{"formula": "Ag3AuO2", "sg": "R-3m", "xc": "r2SCAN", "ρ [g/cm3]": 8.61, "decomposition energy ΔEd (compound minus competing phases) [meV/atom]": 16, "crystal binding energy relative to isolated atoms [eV/atom]": 3.08}
{"formula": "Ca16GeO48V15", "sg": "P-1", "xc": "r2SCAN+U", "atomic volume [A^3/atom]": 10.7}
{"formula": "MnO7Si2Sr2", "sg": "P-42_1m", "xc": "HSE06", "calculated energy band gap [eV]": 4.33}
{"formula": "AsIrZr", "sg": "Pnma", "case": "interstitial He atom", "xc": "r2SCAN", "interstitial helium binding energy [eV]": -3.43, "effective volume of one added helium atom [Å³]": 6.8, "net cell magnetic moment change ΔM for one added He atom [μ_B]": 0.00}
{"formula": "Zr8O2N", "sg": "P-3m1", "xc": "r2SCAN+rVV10", "shear modulus [GPa]": 37, "Young's modulus of elasticity [GPa]": 102}
{"formula": "CoGaU", "sg": "P-62m", "xc": "r2SCAN", "ρ [g/cm3]": 12.20, "decomposition energy ΔEd (compound minus competing phases) [meV/atom]": -62, "crystal binding energy relative to isolated atoms [eV/atom]": 4.67, "electronic DOS g(EF) [per eV per atom]": 0.68, "lab value": "density 11.96 g/cm³ (300 K)"}
{"formula": "HoNiSi", "sg": "Pnma", "xc": "r2SCAN", "bulk modulus K [GPa]": 121}
{"formula": "Al2Ga4O9", "sg": "C2/m", "xc": "r2SCAN", "formation energy from the elements [eV/atom]": -2.48}
{"formula": "BCaGaO4", "sg": "Ccc2", "xc": "HSE06 with spin-orbit coupling where it matters, over all directions", "electron band mass [m₀]": 0.52}
{"formula": "Cu3O6Ru", "sg": "R-3", "xc": "r2SCAN", "bulk modulus K [GPa]": 173}
{"formula": "Cs2NiS4Ta", "sg": "C2/c", "xc": "r2SCAN+rVV10", "shear modulus [GPa]": 9, "Young's modulus of elasticity [GPa]": 23}
{"formula": "Al2FeHf6", "sg": "P-62m", "xc": "r2SCAN", "ρ [g/cm3]": 11.18, "decomposition energy ΔEd (compound minus competing phases) [meV/atom]": 13, "crystal binding energy relative to isolated atoms [eV/atom]": 5.82, "electronic DOS g(EF) [per eV per atom]": 0.88}